First-principles data

When the reaction Si-H + NH3 → Si-NH2 + H2 of one molecule with one Si-H bond in a-Si:H with C_H = 10 at.% (simulation cell: H₁₂Si₁₀₈) (at one 1.5 Å bond picked for a low transition state, with the attacked Si bonded to H at 1.50, Si at 2.32, Si at 2.36 and Si at 2.37 Å, and the leaving H to 1 Si, with the molecule beside it, before it reacts) is calculated with r²SCAN+rVV10 (remark: a learned potential made the glass), the distance from the attacked Si to the leaving H is 1.49 Å, the distance from the attacked Si to the molecule's N is 4.03 Å, the distance from the molecule's N to the transferred H is 1.02 Å and the distance from the leaving H to the transferred H is 2.36 Å.

When Pt on Al's site in wurtzite AlN (P63mc) (charge -1, spin 1, about Cs symmetry, nucleus: Al with 4 N at 1.89 to 1.90 Å, 4.95 Å from the atom with the most spin) is calculated with PBEsol on HSE06 geometries (remark: the isotropic part lacks core polarization), the isotropic ²⁷Al hyperfine coupling a is 9.93 MHz and the axial ²⁷Al hyperfine coupling b (A∥ = a + 2b) is 0.98 MHz.

We ran optB88-vdW//rev-vdW-DF2 on Mo((CH₃)₃CN)2(N(CH₃)₂)2* → Mo((CH₃)₃CN)2(CH₃NCH₂)(N(CH₃)₂)* + H* on Mo(321) with 5.4 CH₃/nm² preadsorbed (simulation cell of 1.67 nm² in the surface plane) (remark: the same calculation in rev-vdW-DF2 missed its lab check on clean surfaces' barriers; the barrier may be far too high, as the path may not begin at the reactant's lowest pose; the layer rearranges into a higher form than its reference, and a lower one may exist; the search may have missed a lower arrangement of the layer) and found that its energy of the transition state relative to the gas-phase reactant is -0.44 eV.

When Cl solute at the Ru(0001)∥BLG coincidence-lattice interface (solute at the most open Ru position (substitutional), 0.82 nm² per solute, 13:16 matched surface cells, 13.9° in-plane twist, -1% and -1% strain on graphene) is calculated with r²SCAN+rVV10 (remark: not checked against measurements; an idealized interface, with no sites tried inside the graphene), the segregation energy from a substitutional site in bulk Ru (negative if bound) is -3.10 eV.

When Crᵢ migration in cubic RuSi (Pm3̄m, cubic) is calculated with PBEsol on r²SCAN geometries (remark: not checked against measurements), the solution energy at the highest saddle (against bulk Cr) is 6.81 eV and the energy of the true interstitial above the lowest form, where it takes a host atom's site is 0.00 eV.

When the platinum interstitial (Ptᵢ) in cubic ordered Mg₀.₁₂₅Zn₀.₈₇₅Se (F4̄3m, cubic) (ordered structure, atoms exchanged with the bulk elements) is calculated with HSE06 (remark: a lower state may be missing; a hybrid suits this metal reservoir poorly; not checked against measurements), the formation energy with Fermi level in mid gap is 1.88 eV, the most stable charge with Fermi level in mid gap is 0.00 e, the formation energy with Fermi level at valence band top (charge +2) is 1.05 eV, the formation energy with Fermi level at valence band top (charge +1) is 1.22 eV and the formation energy with Fermi level at valence band top (charge 0) is 1.88 eV.

We ran PBEsol on r²SCAN geometries on vacancy-assisted lanthanum migration in cubic Au (Fm3̄m, cubic) (replacing gold, with a gold-site vacancy as its partner) (remark: not checked against measurements) and found that its migration barrier (in all three dimensions) is 0.49 eV, its top of the highest hop in which the guest moves (above the lowest guest-vacancy pair) is 0.18 eV and its solute-vacancy binding energy (positive if they attract) is 0.39 eV.

We ran HSE06 on Cl interstitial in 1:4:1 (In:Ga:Zn) amorphous In-Ga-Zn oxide (at a site where it rests at charge -1 as a chloride ion, with Cl bonded to Zn at 2.50 Å, In at 2.60 Å, Zn at 2.66 Å, Fermi level at the conduction band minimum, against ½Cl2) (remark: a learned potential made the glass; not checked against measurements; one site in one model) and found that its formation energy (charge -1) is -1.04 eV.

When the transition state in the aqueous cleavage of the Ge-Ge bond of Ge(GeH3)(OH)2-GeH3 (a cluster model of germanium) by HF (no further explicit waters, etchant at 1 mol/L, direct path with no adduct; at this point: Ge-F forms, Ge-Ge breaks and H transfer) is calculated with B3LYP-D4/C-PCM, the Ge-Ge distance (bond to the leaving group) is 2.817 Å, the magnitude of the imaginary frequency is 966 cm-1, the Ge-F distance (forming bond) is 2.472 Å and the angle between the forming bond and the bond to the leaving group is 72 degrees.

When the reaction IrCp(CO)2* → Ir(cyclo[CCHCHCHCH])(CO)2* + H* on Ir(211) precovered with 5.5 H per nm² (simulation cell of 1.82 nm² in the surface plane) is calculated with rev-vdW-DF2 (remark: this method missed its lab check on clean surfaces' barriers), the energy of the transition state relative to the gas-phase reactant is -2.87 eV and the energy of the transition state less that on the clean surface, both relative to the gas is 1.30 eV.

We ran transition-state theory on HSE06-D3(BJ)//r²SCAN+rVV10 on the reaction PCl3(g) → PCl2* + Cl* (dissociative adsorption) at two bonded surface atoms (bare Ge and bare Ge) on H-covered Ge(110) surface, apart from the reacting sites (1.36 nm² slab cell) (remark: r2SCAN+rVV10 missed its lab check on barriers; a lower path may exist) and found that its log10 of the rate of crossing the barrier in s⁻¹ (from the gas at 1 Torr, per free site, 300 °C) is 2.1, its log10 of the rate of crossing the barrier in s⁻¹ (from the gas at 1 Torr, per free site, 400 °C) is 2.0, its log10 of the rate of crossing the barrier in s⁻¹ (from the gas at 1 Torr, per free site, 500 °C) is 1.9, its log10 of the rate constant of crossing the barrier in s⁻¹ (from the adsorbed state, 300 °C) is 7.8, its log10 of the rate constant of crossing the barrier in s⁻¹ (from the adsorbed state, 400 °C) is 8.6 and its log10 of the rate constant of crossing the barrier in s⁻¹ (from the adsorbed state, 500 °C) is 9.1.

When a substitutional manganese impurity at the aluminum site (Mn_Al) in tetragonal ordered In₀.₅Al₀.₅P (P4̄m2, tetragonal) (atoms exchanged with reservoirs of the pure elements) is calculated with rev-vdW-DF2 with HSE06 band edges (remark: not checked against measurements), the formation energy with Fermi level in mid gap is 1.46 eV and the most stable charge with Fermi level in mid gap is -1 e.

When W on Hf's site next to Y on Hf's site in HfZrO4 (Pc) (polar orthorhombic phase, Hf and Zr in alternate (001) planes, charge -1, spin 1, about C1 symmetry, nucleus: O with 1 W at 2.10 Å, 2 Zr at 2.17 to 2.25 Å and 1 Hf at 2.23 Å, 2.1 Å from the atom with the most spin) is calculated with DD-PBE0 on HSE06 geometries, the isotropic ¹⁷O hyperfine coupling a is 1.26 MHz, the axial ¹⁷O hyperfine coupling b (A∥ = a + 2b) is 1.94 MHz, the quadrupole coupling eQVzz/h of ¹⁷O is 1.54 MHz and the net spin on the atom (in its Voronoi cell) is 0.062 electrons.

We ran PBE0-D3(BJ) on r²SCAN+rVV10 geometries on one He atom in glassy Ta₃N₅ (at one cell's bottleneck, in a ring of 5 Ta and 5 N atoms, centred 1.91 Å from the nearest atom of the undisturbed glass, closest contact He to Ta 2.10 Å) (remark: not checked against measurements; a learned potential made the glass; bonds of the glass change) and found that its barrier to permeation (highest point of the easiest path through the glass, relative to the free gas) is 1.50 eV and its barrier to diffusion (highest point of the easiest path through the glass, relative to the lowest site) is 1.52 eV.

When one impact of a neutral 25 eV Ar atom on non-crystalline SiO₂ with OH, in reconstructed form (target at 0 K, bombarded at normal incidence, line of incidence 1.06 Å from O (2.2 Å below the surface) and 1.50 Å from Si (2.4 Å below), depth zero at the highest host atom, negative on the vacuum side) is calculated with r²SCAN molecular dynamics (remark: one trajectory, not a mean; a learned potential made the glass), the distance from the projectile to its nearest atom (at 1.2 fs) is 3.35 Å, the distance from the projectile to its nearest atom (at 7.1 fs) is 2.91 Å, the distance from the projectile to its nearest atom (at 13 fs) is 2.33 Å, the distance from the projectile to its nearest atom (at 19 fs) is 1.88 Å, the distance from the projectile to its nearest atom (at 22.9 fs) is 1.80 Å and the distance from the projectile to its nearest atom (at 27.1 fs) is 1.93 Å.

When an O atom (neighbours In at 2.10 Å (which has 6 O), In at 2.18 Å (5 O), In at 2.21 Å (5 O), In at 2.24 Å (6 O)) in non-crystalline In₂O₃ (quenched, defect-free, sample ID 7, 1 eV broadening applied, energy calibrant: measured ZnO peak) is calculated with r²SCAN with half a core hole (remark: not checked against measurements; a learned potential made the glass), the peak cross-section of the O K-edge absorption (1st of 2 peaks) is 1.14 Mb and the peak cross-section of the O K-edge absorption (2nd of 2 peaks) is 0.92 Mb.

When Si2N2O (Cmc21) (sinoite structure, axes c < b < a, in shear on (100) along [001], other stresses relaxed) is calculated with r²SCAN (remark: this method missed its lab check), the ideal shear strength (first peak of the true stress) is 19.2 GPa and the ratio of the ideal strength to the shear modulus is 0.298.

When a substitutional ruthenium impurity at the aluminum site (Ru_Al) in cubic ordered Ga₀.₇₅Al₀.₂₅P (P4̄3m, cubic) (ordered alloy) is calculated with r²SCAN (remark: this charge state isn't settled), the Bader charge of the Ru atom (defect charge -1) is 0.16 e.

When the entrance-channel complex of the gas-phase Mo(C₆H₆)(CO)₂ + CH₃CH₂I → Mo(C₂H₅)(C₆H₆)I(CO)₂ oxidative addition (singlet state) is calculated with ωB97M-V//ωB97X-D3(BJ) (remark: not checked against measurements), the enthalpy at 298 K relative to the separated reactants is -102.6 kJ/mol.

When a substitutional lithium impurity at the germanium site (Li_Ge) in cristobalite-like GeSe₂ (I4̄2d, tetragonal) is calculated with DD-RSH-CAM (remark: a charge may not be stable), the transition level above valence band (+1/0) is 0.95 eV, the transition level below conduction band (+1/0) is 1.91 eV, the transition level above valence band (0/-1) is 1.03 eV and the transition level below conduction band (0/-1) is 1.82 eV.

We ran rev-vdW-DF2 on r²SCAN+rVV10 geometries on the reaction Ge-O + NH3 → Ge-NH2 + H-O of one molecule with one Ge-O bond in glassy GeO₂ (one site chosen for a low-lying TS, d(Ge–O) = 1.77 Å, ∠Ge–O–Ge = 114°, 4 O on the attacked Ge, 2 Ge on the leaving O) (remark: barely checked against measurements; a learned potential made the glass; probably about 0.2 eV too low, to judge by coupled cluster on molecules) and found that its transition-state energy (relative to the free gas and the empty glass) is -0.13 eV and its activation barrier (from the molecule's lowest state beside the bond) is 0.51 eV.

When a substitutional nitrogen impurity at the oxygen site neighboring a substitutional zirconium impurity at the aluminum site (N_O–Zr_Al) in α-Al₂O₃ (R3̄c, rhombohedral) (charge -1, spin 1/2, about C1 symmetry, nucleus: Zr with 1 N at 2.06 Å and 5 O at 2.07 to 2.22 Å, part of the defect and with the most spin) is calculated with PBEsol on HSE06 geometries, the net spin on the atom (in its Voronoi cell) is 0.643 electrons.

When an O vacancy (charge +2; 6.7 Å into the amorphous Al2O3 from the interface; nearest its centre are Al at 2.2 Å, O at 2.3 Å and O at 2.5 Å) in a stack of Al₂O₃/Si(001) stack is calculated with PBEsol on HSE06 geometries (remark: atoms' shifts narrowly missed their lab check; one small model of the interface; includes a wider rearrangement of the stack; atoms move off their sites), the initial-state Al 2p binding-energy shift caused by the defect (one atom 2.2 Å from the defect's centre) is 1.70 eV, the initial-state O 1s binding-energy shift caused by the defect (one atom 2.3 Å from the defect's centre) is 0.58 eV, the initial-state O 1s binding-energy shift caused by the defect (one atom 2.5 Å from the defect's centre) is 0.79 eV, the initial-state O 1s binding-energy shift caused by the defect (one atom 2.6 Å from the defect's centre) is 1.14 eV, the initial-state Al 2p binding-energy shift caused by the defect (one atom 2.7 Å from the defect's centre) is 0.84 eV and the initial-state O 1s binding-energy shift caused by the defect (one atom 2.7 Å from the defect's centre, the lower in value of 2 sorts there) is 0.80 eV.

When an In atom (neighbours O at 2.07, 2.15, 2.19, 2.19, 2.20 and 2.48 Å; nearest metal Zn at 2.91 Å; 5.59 Å from the defect) at an O vacancy with one H 2.7 Å away (charge 0; as H on metal; the missing O was bonded to 2 In and 2 Zn; the metals nearest to the vacant site are In at 2.0 Å, Zn at 2.0 Å, In at 2.2 Å, Zn at 2.7 Å and Ga at 3.6 Å) in amorphous multicomponent oxide with In, Ga and Zn cations in a mole ratio of 5:1:6 is calculated with r²SCAN (remark: not checked against measurements; a learned potential made the glass; this method's Ga and In couplings were 30 to 70% too small in two measured radicals; the isotropic part lacks core polarization; this form is never the stable one in HSE06), the isotropic ¹¹⁵In hyperfine coupling is 47.1 MHz, the principal ¹¹⁵In hyperfine value (smallest in size) is 43.9 MHz, the principal ¹¹⁵In hyperfine value (middle in size) is 44.3 MHz and the principal ¹¹⁵In hyperfine value (largest in size) is 52.9 MHz.